DFT results

Formula	Symmetry	System	Theory	Work function [eV]	experiment
hexagonal tantalum diboride	-	(112̄0) face, film thickness 9.3 Å	rSCAN	4.84	TaB2 (P6/mmm): work function = 4.09 eV (298 K)
CaF2-type platinum dialuminide	-	(110) face, film thickness 6.3 Å	DFT-PBE	4.54	-
ordered NbAs₀.₅P₀.₅	Imm2	(100) face, film thickness 8.4 Å	PW91	4.37	-
VTiO₄	Pmn2₁	(100) face, film thickness 8.7 Å	DFT-r2SCAN	4.68	-
V3Ga	Cmmm	(010) surface, 8.3 Å film	PW91	4.21	-
tetragonal WSi2	I4/mmm	(110) surface, 4.6 Å film	DFT-PBE	4.38	WSi2 (I4/mmm): work function = 4.7 eV (300 K)
ε-titanium(II) hydride	I4/mmm	(101) face, film thickness 12.6 Å	DFT-PBE	4.11	-
TiSi	-	(100) film, about 7 Å thick, with Nb for the outermost Ti	optB86b-vdW	4.02	-